Computed values

Within r²SCAN0, CaLu5Sc5SiO18 (Cm) is found to have an atomic volume of 12.6 A^3/atom.